Calculated properties

- α-lanthanum dicarbide, r2SCAN-relaxed structure: HSE06 Sharvin conductance per unit area through the (001) plane 0.697 ×10¹⁵ S/m², Sharvin conductance per unit area through the (100) plane 0.558 ×10¹⁵ S/m², Sharvin conductance per unit area through the (110) plane 0.524 ×10¹⁵ S/m², Sharvin conductance per unit area through the (101) plane 0.597 ×10¹⁵ S/m², Sharvin conductance per unit area through the (111) plane 0.553 ×10¹⁵ S/m²
- reaction CHC* → CH* + C* on Al/Sc-terminated Al3Sc(111) precovered with 13.8 N per nm², 1.16 nm² of surface per periodic cell: harmonic transition-state theory on optB88-vdW//rev-vdW-DF2 (remark: the same calculation in rev-vdW-DF2 missed its lab check on clean surfaces' barriers; the surface itself rearranges; the layer rearranges into a lower form than its reference; the layer has a lower arrangement that the search missed; the barrier may be too high, as the path starts above the reactants' lowest state; counts from the reactant's rearranged layer; the top may be too high, as its layer is in a higher form than the reactant's; the layer is metastable) log10(k_1/s⁻¹), forward step, T = 200 °C -18.9, log10(k_1/s⁻¹), forward step, T = 300 °C -13.6, log10(k_1/s⁻¹), forward step, T = 400 °C -9.8
- cubic Li2PdAl (F-43m, no. 216), (001)-oriented single crystal, current direction [110], completely diffuse boundary scattering at the surfaces: r2SCAN + a Boltzmann size-effect model (remark: not checked against measurements; its bulk resistivity comes from a calculation that missed its lab check) electrical resistivity as a 5 nm thin film at 295 K 16.7 μΩ-cm, electrical resistivity as a 10 nm thin film at 295 K 12.2 μΩ-cm, electrical resistivity as a 20 nm thin film at 295 K 9.74 μΩ-cm
- gaseous Nb(NtBu)Br2, name: dibromo(tert-butylimido)niobium: PBE0-D3(BJ)//ωB97X-D3(BJ) (remark: not checked against measurements) IE_v 7.85 eV, adiabatic ionisation potential (AIP) 7.43 eV, EA_v 1.41 eV, electron affinity (adiabatic) 1.79 eV, vertical photodetachment energy of the anion 2.01 eV
- monoclinic HfZrO4 (HZO) (P2_1, no. 4), Ti-for-Zr substitution, ordered alloy: r2SCAN with HSE06 band edges (remark: such peaks were too low in GaN; this method missed its lab check on levels) free-to-bound emission peak (radiative hole capture, initial q = -1) 3.12 eV
- wurtzite-type GaN with scandium substituted on 8.33% of the cation sites, stress-free, single Ga44Sc4N48 special quasirandom structure, collective polarization reversal through the hexagonal-BN-like intermediate: LDA (remark: not checked against measurements) transition-state energy for polarization switching, relative to the initial polar state 402.7 meV per formula unit, energy difference between the reversed and initial states at fixed dopant positions -0.1 meV per formula unit
- a-InGaZnO4 at a low density of 4.75 g/cm³, Ga atom (bonded to 4 O; 1.93 Å from the defect) at an O vacancy holding one H (charge +1; as H on metal; the missing O was bonded to 2 In and 1 Ga; nearest metals Ga at 1.9 Å, In at 2.4 Å, In at 2.9 Å, Zn at 3.3 Å and Zn at 4.0 Å): r²SCAN (remark: not checked against measurements; a learned potential made the glass; without the cell's charged background, about 0.2 eV higher per unit of positive charge; with the core hole its sign may differ) initial-state Ga 1s core-level binding energy shift relative to the Ga average in the defect-free film 0.12 eV, initial-state Ga 1s core-level binding energy shift relative to the same atom in the defect-free structure -0.22 eV
- adsorbate-free amorphous HfO2, reaction Hf(NMe2)4 → Hf(NMe2)3* + NMe2* (Hf(NMe2)4 = tetrakis(dimethylamido)hafnium), cell footprint 1.19 nm²: r2SCAN+rVV10 (remark: one patch of a glass that a learned potential made; other bonds change too) Bader partial charge on the reacting O atom in the transition-state structure -1.34 e, Bader partial charge on the reacting N atom in the transition-state structure -1.26 e
- the reaction PtCl2(CO)2* + SiH3* → PtCl(CO)2* + SiH3Cl* on Si-terminated PtSi(011) (axes b < a < c): harmonic transition-state theory on optB88-vdW//rev-vdW-DF2 (remark: the same calculation in rev-vdW-DF2 missed its lab check on barriers; a pose with a barely broken bond is lower; the barrier may be far too high, as the path may not begin at the reactant's lowest pose; further bonds break past the saddle) lg(k_f/s⁻¹) at 200 °C, site-normalised, unit coverages 8.1, lg(k_f/s⁻¹) at 300 °C, site-normalised, unit coverages 8.8, lg(k_f/s⁻¹) at 400 °C, site-normalised, unit coverages 9.2
- bromellite (beryllium oxide), defect pair of an O vacancy and interstitial H, lowest-energy configuration for each charge state: r²SCAN (remark: not checked against measurements) trap level E_t − E_v (-/3-) 7.62 eV, dε(-1/-3)/dP, referenced to the VBM 38 meV/GPa, pressure coefficient of the energy separation from the (-1/-3) level up to the CBM 11 meV/GPa
- amorphous Al2O3 bearing 7.2 OH groups per square nanometer, surface O atom (bonded to 3 Al; 3.0 Å below the adsorbate-free surface's top heavy atom) beside reacted SiMe3Cl (split into C3H9Si (on O) and Cl (with no bond to the surface)), θ = 0.90 nm⁻²: r2SCAN ΔSCF on r2SCAN+rVV10 geometries (remark: its lab check passed, but had no case like this; one small patch, and a learned potential made the glass; the surface is metastable, as it has a lower form; other products may be lower) O 1s XPS binding energy referred to the vacuum level of the surface before adsorption and calibrated to a single measured peak 535.68 eV, binding energy offset of the oxygen 1s photoemission peak from the substrate's own peak -0.35 eV, O 1s XPS shift due to initial-state effects, measured from the substrate's own peak -0.56 eV, core-hole screening contribution to the O 1s BE shift relative to the substrate signal 0.21 eV
- anatase titanium dioxide, Cu-for-Ti substitution, charge 0, spin 3/2, about C2v symmetry, nucleus: O with 2 Ti at 1.90 to 1.94 Å and 1 Cu at 1.99 Å, 1.99 Å from the atom with the most spin, mean of 2 alike: HSE06 (remark: a lower, rearranged state exists) p-orbital spin population in the atom's PAW sphere 0.108 electrons
- amorphous In-Ga-Zn oxide (In:Ga:Zn = 1:1:4), O atom (bonded to 1 In and 3 Zn at 1.91 to 2.25 Å), defect-free, quenched sample 2: LAK on r2SCAN geometries (remark: such values missed their lab check; a learned potential made the glass; the sign means little, as η is near 1) C_Q (e²qQ/h) of ¹⁷O -0.64 MHz
- tetragonal Sr2Cu6P5 (I4/mmm, no. 139), r2SCAN-relaxed structure: PBEsol + Boltzmann transport with a constant mean free path (remark: the same calculation in r2SCAN missed its lab check) normal Hall coefficient at 295 K (low field along a, negative for n-type conduction) 11.4 ×10⁻¹⁰ m³/C, initial slope dρ_H/dB of the ordinary Hall resistivity at 295 K for B ∥ c (negative if electron-like) 0.662 ×10⁻¹⁰ m³/C, direction-averaged initial slope dρ_H/dB of the ordinary Hall resistivity at 295 K (negative if electron-like) 7.82 ×10⁻¹⁰ m³/C
- Si dangling bond (Ge, O, Si back bonds) near the interface in HfO2/SiO2/Si0.75Ge0.25(001) strained to match Si, Si0.75Ge0.25 side, 0.6 Å from interface 1, i.e. the upper (001) face of Si0.75Ge0.25 meeting SiO2: HSE06 (remark: one site in one model) net spin moment of the cell at charge -1 0.00 Bohr magnetons, distance from the Si atom to its nearest bonded neighbor, O, in the -1 charge state 1.74 Å, net atomic charge on the Si atom from IAO population analysis, charge state -1 0.20 e
- a shorted capacitor of tetragonal (P4mm) PbTiO3 (001) between Pd(001) electrodes, 16 cation planes thick, ending in TiO2 below and PbO above, fcc Pd strained to fit the film, abrupt single-domain model, polarized toward the top interface, at the interface that the polarization points away from: r2SCAN+rVV10 (remark: not checked against measurements) areal number density of film O to electrode Pd contacts 13.3 per nm², shortest contact distance between film O and electrode Pd atoms 2.06 Å, mean interfacial bond length between film O and electrode Pd 2.07 Å, areal number density of film Ti to electrode Pd contacts 26.6 per nm², shortest contact distance between film Ti and electrode Pd atoms 3.06 Å, mean interfacial bond length between film Ti and electrode Pd 3.07 Å
- pristine Mo(110), reaction [C4H9S]* + Mo(CO)6 → [C4H9S]Mo(CO)5* + CO at a full inhibitor layer of butanethiol (bound by BuSH → C4H9S* + ½ H2; 5.9 per nm²), 1.54 nm² supercell, gas pressure 10 Pa: transition-state theory on rev-vdW-DF2//r2SCAN+rVV10 (remark: not checked against measurements; a structure isn't fully relaxed; from a constrained structure, not a true saddle; with estimated vibrations) decadic logarithm of the rate coefficient in s⁻¹ for reaction out of the adsorbed state at 250 °C -39.3
- a single Ru adatom on W(110) with Ti in a quarter of its top layer: GGA-PBEsol (remark: the same calculation in r2SCAN+rVV10 missed its lab check on metal adatoms; the added element's arrangement is assumed) E_ads (vs. isolated atom, negative = bound) -7.680 eV
- shorted ferroelectric capacitor of (001)-oriented HfO2 (space group Pca2_1) with LaO-terminated LaNiO3(001) electrodes, 8 cation planes thick, cubic perovskite LaNiO3 strained to fit the film, abrupt single-domain model, polarization counted from cubic fluorite: HSE06 band edges on the r2SCAN+rVV10 line-up (remark: this method missed its lab check; the electrode is strained by up to 6.6%; an electrode reconstructed) φ_Bn at the interface where P points from the electrode into the film 3.70 eV, electron injection barrier at the electrode to which the polarization points 3.40 eV, Schottky barrier for holes Φ_Bp (P away from the contact) 2.39 eV, hole injection barrier at the electrode to which the polarization points 2.70 eV
- tetragonal Nb3Au2 (I4/mmm, no. 139), r2SCAN-relaxed structure: HSE06 + Boltzmann transport with a constant mean free path (remark: not checked against measurements) orbital magnetoresistance with the field perpendicular to the current (three-axis average, field × mean free path = 100 T nm) 2.0 %, orbital magnetoresistance with the field perpendicular to the current (three-axis average, field × mean free path = 1000 T nm) 47 %, longitudinal orbital MR (three-axis average, field × mean free path = 100 T nm) 1.0 %, longitudinal orbital MR (three-axis average, field × mean free path = 1000 T nm) 25 %
- TiN(001)/a-HfO2/TiN(001) stack with 5.2 extra O atoms per nm², N atom (bonded to 1 Al at 1.86 Å and 3 Ti at 1.97 to 2.03 Å; bonded to the added Al; in the electrode's outer plane) at Al on Ti's site (0.9 Å outside the electrode's outer plane) in a stack: LAK ΔSCF on r2SCAN geometries (remark: atoms' shifts narrowly missed their lab check; one small model of the interface; the stack has a lower, rebuilt form; includes a wider rearrangement of the stack; atoms move off their sites) N 1s XPS peak position in binding energy (E_F = 0, calibrated to one measured peak) 395.76 eV, shift in the nitrogen 1s binding energy from its average in the interior of the electrode in the structure without the defect -1.48 eV
- subsurface interstitial O under the Al(111) surface, 2.0 O atoms/nm², most stable site 2.15 to 4.3 Å deep: rev-vdW-DF2 height h of O above the top atoms of the bare surface -2.95 Å, nearest-neighbor O–Al distance 1.89 Å, q_Bader(O) -1.85 e
- hydroxylated wurtzite ZnO(0001) (5.6 bridging OH nm⁻²), reaction O-H* + O-GaMe2* → (O)2GaMe* + CH4 (later ligand exchange; following O-H* + GaMe3 → O-GaMe2* + CH4; the grafted Ga is bonded to one O and one OH of the surface), cell cross-section 1.08 nm² parallel to the surface: ωB97M-V//r2SCAN+rVV10 (remark: not checked against measurements; may be largely strain; the polar slab has an unscreened field) reaction energy to the separated products 0.45 eV, ΔE_r to the adsorbed product state, prior to desorption 0.12 eV, desorption energy of the gaseous product 0.33 eV
- cubic NaCl (sodium chloride) (Fm-3m, no. 225), cleavage along the (111) plane, cleavage between adjacent Na and Cl planes spaced 1.62 Å apart: PBEsol on rescaled r2SCAN geometries (remark: not checked against measurements; may be of another magnetic state) critical stress σ_c for rigid cleavage, estimated at the r²SCAN peak-stress opening 11.5 GPa